Eu2NdCd11 in Immm / PBE+U / formation enthalpy: -0.2 eV atom⁻¹
Ti2NiZn in P4/mmm / MACE-MPA-0 (machine-learned potential) / volume: 15 Å3/atom
TiGeO4 in Pmn21, on the lattice of SnGeO4 / PBE / average electron effective mass: 0.44 m0
AgInCuSn in Pm, -2.4% biaxial strain in the (001) plane / LDA / electronic DOS in a window of about ±0.2 eV centered on the Fermi energy: 0.336 states/eV per atom / energy relative to the unstrained structure: 5.560 meV/atom / mean in-plane stress (negative in compression): -1.906 GPa